crystal & case & theory & remark & mean length of the N-Ru bonds to the surface [Å] & mean length of the C-Ru bonds to the surface [Å] & mean Bader charge of a molecule's largest adsorbed fragment [e] & change in the cell's dipole moment from the uninhibited surface (positive if its positive end points outward) [e Å] \\
\hline
RuO$_{2}$(110) (clean surface) & full inhibitor layer of aniline (bound by aniline → C6H6N* + H*), surface cell area 1.18 nm², 1.7 molecules nm⁻² & r2SCAN+rVV10 & another form of the layer is likelier & 2.03 & 2.45 & -0.24 & 0.72 \\
clean (0001) facet of Ru & full inhibitor layer of aniline (bound by aniline → C6H6N* + ½ H2), surface cell area 1.57 nm², 1.9 molecules nm⁻² & r2SCAN+rVV10 & - & 2.14 & 2.28 & -0.72 & 1.18 \\